{"compound": "amorphous InGaZnO4 of low density (5.24 g/cm³)", "system": "Ga atom (bonded to 4 O at 1.83 to 1.92 Å), defect-free, quenched sample 7", "method": "r2SCAN with semicore states", "remark": "such values missed their lab check; a learned potential made the glass", "quadrupole coupling C_Q of ⁷¹Ga [MHz]": 22.0}